DFT results

Task: estimate the r²SCAN result for P at the Σ11 (113)[1-10] STGB in fcc Cu (solute in place of Cu, solute density per area 3.14 nm⁻²).
Answer: minimum P–Cu separation 2.36 Å, net atomic charge of the P solute from Bader analysis -0.55 e and Δδn (normal expansion, relative to clean GB) -0.01 Å